ωB97M-V//r2SCAN+rVV10 gives the reaction GaCl(g) + H* → GaHCl* (insertion in a surface bond) at a surface Ga atom on H-covered GaN(0001) surface (θ(H) = 3/4, in-plane cell area 1.05 nm²) (remark: not checked against measurements) a precursor-state adsorption energy before reaction (negative = bound) of -1.72 eV and a ΔE_rxn from the separated reactants to the product of -1.63 eV.
HSE06-D3(BJ)//r2SCAN+rVV10 with a ωB97M-V cluster correction gives the etch step (*O)3Si(CH3) + HCl(g) → (*O)2SiCl(CH3) + *OH (HCl breaking the Si-O back bond) on a-SiO2 (4.1 Si-CH3/nm²) (Si site with initial Si-O bond lengths of 1.61, 1.64 and 1.66 Å and Si-C of 1.84 Å, cleavage of the 1.66 Å bond, 1.45 nm² surface cell) (remark: not checked against measurements; one patch of a glass that a learned potential made; one site of one small amorphous model) an adsorption energy of the pre-reaction complex (negative if exothermic) of -0.37 eV.
rev-vdW-DF2//r2SCAN+rVV10 predicts that the ligand transfer F* + Al(CH3)3 → CH3* + AlF(CH3)2, which hands CH3 to a top La atom (originally bonded to 9 F) on LaF3(0001) (1.33 nm² cell) (remark: not checked against measurements) has an adsorption energy of the unreacted molecule (negative = exothermic) of -1.24 eV and a ΔE from separated reactants to adsorbed products, prior to desorption of -0.08 eV.
RPBE//r2SCAN+rVV10 predicts that the reaction H2(g) + Cl* → H* + HCl(g) (exchange with a surface group; the two bonds swap partners) at a surface Si atom on Cl-covered Si(001)-2×1, with one P atom just under the site (2.36 nm² cell) (remark: not checked against measurements) has a precursor-state adsorption energy before reaction (negative = bound) of 0.01 eV, an E_rxn (separated products vs. separated reactants) of 0.48 eV, an energy of the adsorbed products relative to the separated reactants, before desorption of 0.50 eV and an energy cost of desorbing the gaseous product from the surface of -0.02 eV.
RPBE//r2SCAN+rVV10 gives the reaction Si-H* + HfCl4 → Si-Cl* + HfHCl3 (ligand's swap with surface hydrogen) on H-passivated Si(100)-(2×1), each dimer atom bonded to one H (1.18 nm² slab cell) (remark: not checked against measurements) a precursor-state adsorption energy before reaction (negative = bound) of 0.41 eV, an E_rxn (separated products vs. separated reactants) of 1.18 eV, an energy of the adsorbed products relative to the separated reactants, before desorption of 1.46 eV and an energy cost of desorbing the gaseous product from the surface of -0.29 eV.
rev-vdW-DF2//r2SCAN+rVV10 gives the reaction Si2H6(g) → Si2H5* + H* (dissociative adsorption) at the two atoms of one dimer (bare Si and bare Si) on clean silicon (001) 2×1 surface with one arsenic atom in the nearest like top-layer site not bonded to the site (2.36 nm² slab cell) (remark: not checked against measurements) a precursor-state adsorption energy before reaction (negative = bound) of -0.58 eV and a ΔE_rxn from the separated reactants to the product of -2.38 eV.
HSE06-D3(BJ)//r2SCAN+rVV10 gives the reaction O-H* + ZrCp(NMe2)3 → O-Zr(C5H5)(NMe2)2* + HNMe2 (first ligand exchange) on hydroxylated m-HfO2(001) with 7.6 bridging OH groups per nm² (1.06 nm² slab cell) (remark: not checked against measurements) a precursor-state adsorption energy before reaction (negative = bound) of -1.57 eV, an E_rxn (separated products vs. separated reactants) of -2.14 eV, a reaction energy for the lowest-energy site found, between separated reactants and separated products of -2.61 eV and an energy of the adsorbed products relative to the separated reactants, before desorption of -1.82 eV.
rev-vdW-DF2//r2SCAN+rVV10 gives the etch step HF(g) → F (on 1 Al) + H (on 1 O) (HF splitting its H-F bond, starting over Al and O) on bare amorphous Al2O3 surface (lateral cell area of 1.11 nm²) (remark: not checked against measurements; one patch of a glass that a learned potential made) an adsorption energy of the unreacted molecule (negative = exothermic) of -0.90 eV and a ΔE from the separated reactants to the product of -2.41 eV.
r2SCAN+rVV10 predicts that the reaction Si3H8(g) + H* → SiH3* + Si2H6(g) (exchange with a surface group; the molecule's Si atom gives one of its own H atoms to the leaving group, and takes the surface's) at a surface Ge atom on hydrogen-passivated germanium (001) surface with 2×1 periodicity (2.56 nm² slab cell) (remark: not checked against measurements) has a precursor-state adsorption energy before reaction (negative = bound) of -0.45 eV, an E_rxn (separated products vs. separated reactants) of -0.36 eV, an energy of the adsorbed products relative to the separated reactants, before desorption of -0.62 eV and an energy cost of desorbing the gaseous product from the surface of 0.26 eV.
rev-vdW-DF2//r2SCAN+rVV10 gives the reaction O-H* + AlMe2(OiPr) → O-AlMe(OiPr)* + CH4 (first ligand exchange) on hydroxyl-covered (0001) face of hexagonal La2O3 with an areal density of 10.0 OH nm⁻² (1.20 nm² slab cell) (remark: not checked against measurements) a precursor-state adsorption energy before reaction (negative = bound) of -2.56 eV, an E_rxn (separated products vs. separated reactants) of -3.34 eV, a reaction energy for the lowest-energy site found, between separated reactants and separated products of -3.50 eV, an energy of the adsorbed products relative to the separated reactants, before desorption of -3.52 eV and an energy cost of desorbing the gaseous product from the surface of 0.19 eV.
ωB97M-V//r2SCAN+rVV10 gives the reaction N-H* + WF6 → N-WF5* + HF (first ligand exchange) on AlN(10-10) fully covered by NH2 on the top Al sites and H on the top N sites, one per site (0.93 nm² slab cell) (remark: not checked against measurements; other bonds change too) a precursor-state adsorption energy before reaction (negative = bound) of -1.37 eV, an E_rxn (separated products vs. separated reactants) of -1.14 eV, an energy of the adsorbed products relative to the separated reactants, before desorption of -1.59 eV and an energy cost of desorbing the gaseous product from the surface of 0.45 eV.
HSE06-D3(BJ)//r2SCAN+rVV10 gives the reaction Al(CH3)3(g) + H* → Al(CH3)2* + CH4(g) (exchange with a surface group; the two bonds swap partners) at a surface Si atom at a step's edge on hydrogen-terminated 4H-SiC (000-1) with bilayer-height steps (2.62 nm² slab cell) (remark: not checked against measurements) a precursor-state adsorption energy before reaction (negative = bound) of -0.88 eV, an E_rxn (separated products vs. separated reactants) of -0.35 eV, an energy of the adsorbed products relative to the separated reactants, before desorption of -0.52 eV and an energy cost of desorbing the gaseous product from the surface of 0.17 eV.
ωB97M-V//r2SCAN+rVV10 with a CCSD(T) cluster correction gives the reaction PH3(g) + H* → PH2* + H2(g) (exchange with a surface group; the two bonds swap partners) at a surface Sn atom next to Ge on hydrogen-passivated germanium (001) surface with 2×1 periodicity (2.56 nm² slab cell) (remark: not checked against measurements) a precursor-state adsorption energy before reaction (negative = bound) of -0.22 eV, an E_rxn (separated products vs. separated reactants) of -0.40 eV, an energy of the adsorbed products relative to the separated reactants, before desorption of -0.46 eV and an energy cost of desorbing the gaseous product from the surface of 0.06 eV.
rev-vdW-DF2//r2SCAN+rVV10 gives the reaction MoCl5 → MoCl4* + Cl* (dissociative adsorption) on uncovered Ti(0001) surface (1.19 nm² slab cell) (remark: not checked against measurements; its electronic state is in doubt; r2SCAN+rVV10's magnetism here may be an artefact) a precursor-state adsorption energy before reaction (negative = bound) of -8.93 eV and a ΔE_rxn from the separated reactants to the product of -10.77 eV.
HSE06-D3(BJ)//r2SCAN+rVV10 gives the reaction N-H* + Si(nPr)(OMe)3 → N-Si(nPr)(OMe)2* + MeOH (first ligand exchange) on β-Si3N4(0001) with 6.0 NH2 and 6.0 NH per nm² (1.50 nm² cell) (remark: not checked against measurements) a precursor-state adsorption energy before reaction (negative = bound) of -0.82 eV, an E_rxn (separated products vs. separated reactants) of -0.19 eV, a reaction energy for the lowest-energy site found, between separated reactants and separated products of -0.30 eV, an energy of the adsorbed products relative to the separated reactants, before desorption of -0.67 eV and an energy cost of desorbing the gaseous product from the surface of 0.48 eV.
ωB97M-V//r2SCAN+rVV10 predicts that the reaction In(CH3)3(g) + H* → In(CH3)2* + CH4(g) (exchange with a surface group; the molecule's C atom bonds to the surface group's H atom, and the rest of the molecule stays on the surface) at a surface P atom on In0.5Ga0.5P(001) 2×2 surface under H coverage (one H per dimer, 1.28 nm² cell) (remark: not checked against measurements; one random arrangement of the alloy) has a precursor-state adsorption energy before reaction (negative = bound) of -1.07 eV, an E_rxn (separated products vs. separated reactants) of -1.22 eV, an energy of the adsorbed products relative to the separated reactants, before desorption of -1.47 eV and an energy cost of desorbing the gaseous product from the surface of 0.26 eV.